1. aqueous oxidation of the Si-P bond of SiH2(OH)-PH2 (a cluster model of phosphorus-doped silicon) by H2O2, 3 extra explicit H2O, [etchant] = 1 M, multistep oxidation pathway: ωB97M-V/SMD//B3LYP-D4 (remark: this method missed its lab check) product complex (PC) electronic energy relative to infinitely separated reactants -455.7 kJ/mol
2. O vacancy near the interface of HfO2/SiO2 on the Si(001) substrate, 0.9 Å into the amorphous SiO2 from interface 4, the lower (001) face of Si against SiO2, at a site bonded to 2 Si, Fermi level at the VBM of Si, against O2 molecules: HISS (remark: one site in one model; not checked against measurements) E_form(q = +1) 6.28 eV, E_form(q = 0) 5.66 eV
3. reaction Se(CF3)⁺(g) → Se⁺(g) + CF3(g): ωB97M-V//ωB97X-D3(BJ) (remark: not checked against measurements) dissociation energy D_0 2.43 eV
4. Al3Hf (I4/mmm, no. 139), Hf-site vacancy, D0₂₂ phase: RPBE + defect scattering theory (remark: not checked against measurements) Tr(Δρ0)/(3c) (c → 0) 37.8 μΩ cm per at.%
5. rutile SnO2(110), hydroxylated with 4.7 terminal OH/nm² and 4.7 bridging OH/nm², reaction O-H* + ZnCl2 → O-ZnCl* + HCl (first ligand exchange), surface cell area 1.29 nm²: r2SCAN+rVV10 (remark: this method missed its lab check on barriers; a higher saddle may lie on the way; sensitive to the slab's thickness) activation energy from the adsorbed state 1.18 eV, saddle-point energy relative to the separated reactants -0.45 eV, activation energy of the reverse reaction starting from the adsorbed products 0.24 eV, overall kinetic barrier for reaction and desorption (largest cumulative climb between any state and a later one) 1.49 eV
6. amorphous InGaZnO4, O atom (bonded to 1 In, 1 Ga and 1 Zn; 3.38 Å from the defect) at interstitial H (charge -1; as a hydroxyl; nearest metals Ga at 2.5 Å, Ga at 2.5 Å, Zn at 2.6 Å, Zn at 3.0 Å and In at 3.3 Å): r2SCAN (remark: such values missed their lab check; a learned potential made the glass; it may ionize in a larger cell; metals trap two of the electrons, and in HSE06 such forms are almost never as stable as charge +1; includes a lasting rearrangement of the glass) ¹⁷O quadrupolar coupling constant C_Q 5.19 MHz, ηQ 0.70
7. 4H-SiC (P63mc), Ni on Si's site, 4H polytype, charge 0, spin 1, on the hexagonal site of Si, about Cs symmetry, nucleus: C with 3 Si at 1.87 to 1.91 Å and 1 Ni at 1.95 Å, 1.95 Å from the atom with the most spin, mean of 2 alike: r2SCAN on HSE06 geometries (remark: in a test radical the isotropic part was over 25% off the all-electron value) ¹³C Fermi contact term a 7.52 MHz, axial component b of the carbon-13 hyperfine tensor (A∥ = a + 2b) -3.57 MHz
8. 5-layer stack of BN in Ab Bc Ab Ca Ab stacking, registry given bottom first, anions in caps: rev-vdW-DF2 with spin-orbit coupling (remark: not checked against measurements) VBM relative to the vacuum level above (at 0.98 of the way from Γ to K) -5.952 eV, share of the VBM partial charge density in layer 1 from the bottom 0.00 %, share of the VBM partial charge density in layer 2 from the bottom 0.00 %, share of the VBM partial charge density in layer 3 from the bottom 2 %, share of the VBM partial charge density in layer 4 from the bottom 93 %, share of the VBM partial charge density in layer 5 from the bottom 5 %
9. interstitial H atom close to the interface between SiO2 and Si(001) (model no. 3), depth of 5.6 Å in amorphous SiO2 from interface 1, 1 O neighbor(s) in charge state +1, 1 Si neighbor(s) in charge state -1: HSE06 (remark: one site in one model; one charge is only metastable; a lower state of another sort isn't counted; this method missed its lab check; includes rebonding) ΔQ (+1/0) 4.7 amu^½ Å
10. diamond cubic Si (Fd-3m), Mg on Si's site, charge -1, C3v but nearly Td symmetry: RPBE at r2SCAN's lattice average Mg–Si bond length (3 bonds of the defect Mg, 64-site supercell, single k-point) 2.497 Å
11. α-cristobalite SiO2(101) slab with single (Q3) silanols at a coverage of 4.9 nm⁻², Al atom (bonded to 3 O, and to O of the surface) of intact adsorbed Al(OMe)3, surface coverage 0.61 nm⁻²: r2SCAN on r2SCAN+rVV10 geometries ground-state q_Bader(Al) 2.48 e, net Bader charge of the core-ionized aluminum atom, core-hole charge included 2.96 e, gain in QTAIM electron population of the adsorbate due to the core hole (exaggerates the charge transfer) 0.14
12. Mo (110), bare, trimethoxy(phenyl)silane adsorbed, 1.12 nm² surface unit cell: rev-vdW-DF2//r2SCAN+rVV10 (remark: this method missed its lab check on desorption; crowded by its periodic images) adsorption energy of the intact molecule, negative when bound -3.99 eV
13. second transition state in the aqueous cleavage of the Si-H bond of Si(SiH3)2(OH)-H (a cluster model of silicon) by OH⁻, 3 further explicit waters, etchant at 1 mol/L, associative path; at this point: Si-H breaks and 2 H transfers: ωB97M-V/SMD//B3LYP-D4 Si-H WBO (bond to leaving group) 0.09, IAO atomic charge at the Si centre 1.05 e, leaving-hydrogen IAO charge -0.42 e
14. gaseous Si(vinyl)2, name: divinylsilicon: ωB97M-V//ωB97X-D3(BJ) ΔE for cation relaxation from the neutral equilibrium structure -0.49 eV, change in anion energy upon geometry optimization from the neutral structure -0.11 eV
15. reaction Ru(EtCp)(dmpd)* → Ru(dmpd)* + (EtCp)* on Ru(10-15), dmpd: 2,4-dimethylpentadienyl: rev-vdW-DF2 (remark: this method missed its lab check; DFT didn't follow the whole path; an earlier saddle may be higher; the top lies below the separated reactants or products) forward activation barrier from the adsorbed reactant -0.07 eV, ETS − E(gas-phase reactant) -4.19 eV
16. initially clean GaN(10-10) with 2.0 nm⁻² of N replaced, each by 3 Cl, surface unit cell of 0.99 nm²: r2SCAN+rVV10 change in vacuum level on surface modification, aligned to the potential in the slab interior 1.96 eV